DFT-r2SCAN gives VMo2 (I4/mmm, No. 139) an incompressibility of 249 GPa.
DFT-PBEsol gives Al2C (P63/mmc) a cell volume per atom of 13.1 Å³ per atom.
DFT-HSE06 predicts that ZnPtSn (F-43m) (remark: doubtful: it includes the strain energy of another functional's geometry) has a heat of formation of -0.56 eV atom⁻¹.
r²SCAN+D3(BJ) predicts that MgZnSnO4 (Imma) has an average ε∞ of 3.659 and a direction-averaged n(0) of 1.913.
DFT-HSE06 predicts that Mg2SeTe (P4/mmm, No. 123) has a calculated band gap of 1.43 eV.
PET-OMat-S (machine-learned potential) gives In3GaAlP5 (Cm, No. 8) (P = 4 GPa) a cell volume per atom of 22.8 Å³ per atom.
SCAN+rVV10 predicts that Pb3Bi2Te6 (R-3m, No. 166) has a heat of formation of -0.27 eV atom⁻¹.
DFT-r2SCAN predicts that PtAu (R-3m, No. 166) has a N(E) within ~0.2 eV of EF of 0.533 states/eV per atom and a mean Fermi velocity ⟨vF⟩ of 7.052 10⁵ m/s.